First-principles data

DFT-r2SCAN gives Ca5PdZn4 [P4/mmm] a shear modulus of 23.2 GPa, a Young's modulus of 58.5 GPa, a Poisson ratio of 0.26, a density of 3.98 g/cm³, a hydrostatic bulk modulus of 40.9 GPa and a universal anisotropy index of 0.40.
DFT-r2SCAN predicts that Ca2PtAl3 [P63/mmc] has a shear modulus of 57.7 GPa, a Young's modulus of 140 GPa, a Poisson ratio of 0.21, a density of 5.00 g/cm³, a hydrostatic bulk modulus of 81.2 GPa and a universal anisotropy index of 0.04.
DFT-r2SCAN gives Ru2Ir3Zn [P4/mmm] a shear modulus of 165 GPa, a Young's modulus of 418 GPa, a Poisson ratio of 0.26, a density of 16.8 g/cm³, a hydrostatic bulk modulus of 291 GPa and a universal anisotropy index of 0.29.
r2SCAN+rVV10 gives Tl3Ba2PaS6 [C2/m] a shear modulus of 17.2 GPa, a Young's modulus of 44.4 GPa, a Poisson ratio of 0.29, a density of 6.05 g/cm³, a hydrostatic bulk modulus of 34.8 GPa and a universal anisotropy index of 1.1.
DFT-r2SCAN gives Hf2ZrRu3 [P4/mmm] a shear modulus of 102 GPa, a Young's modulus of 261 GPa, a Poisson ratio of 0.29, a density of 12.2 g/cm³, a hydrostatic bulk modulus of 204 GPa and a universal anisotropy index of 0.38.
DFT-r2SCAN gives V2FeNiIr2Al2 [P-4m2] a shear modulus of 65.7 GPa, a Young's modulus of 179 GPa, a Poisson ratio of 0.36, a density of 10.4 g/cm³, a hydrostatic bulk modulus of 216 GPa and a universal anisotropy index of 5.8.
DFT-r2SCAN gives LaAu2Al4Si [P4/nmm] a shear modulus of 60.4 GPa, a Young's modulus of 153 GPa, a Poisson ratio of 0.27, a density of 7.24 g/cm³, a hydrostatic bulk modulus of 109 GPa and a universal anisotropy index of 0.22.
DFT-r2SCAN gives CaScIn6 [P4/mmm] a shear modulus of 25.6 GPa, a Young's modulus of 65.8 GPa, a Poisson ratio of 0.29, a density of 6.68 g/cm³, a hydrostatic bulk modulus of 51.6 GPa and a universal anisotropy index of 0.04.
r2SCAN+rVV10 gives Ta2CSe2 [R-3m] a shear modulus of 41.1 GPa, a Young's modulus of 103 GPa, a Poisson ratio of 0.25, a density of 10.2 g/cm³, a hydrostatic bulk modulus of 51.0 GPa and a universal anisotropy index of 9.3.
r2SCAN+rVV10 predicts that CsSmS2 [P63/mmc] has a shear modulus of 26.5 GPa, a Young's modulus of 66.6 GPa, a Poisson ratio of 0.26, a density of 4.83 g/cm³, a hydrostatic bulk modulus of 45.5 GPa and a universal anisotropy index of 0.00.
r2SCAN+rVV10 predicts that C14H12N2O8 [P-1] has a shear modulus of 12.5 GPa, a Young's modulus of 32.6 GPa, a Poisson ratio of 0.31, a density of 1.77 g/cm³, a hydrostatic bulk modulus of 20.0 GPa and a universal anisotropy index of 12.
r2SCAN+U gives Cu3TiO4 [P2/m] a shear modulus of 42.3 GPa, a Young's modulus of 116 GPa, a Poisson ratio of 0.37, a density of 5.47 g/cm³, a hydrostatic bulk modulus of 123 GPa and a universal anisotropy index of 4.0.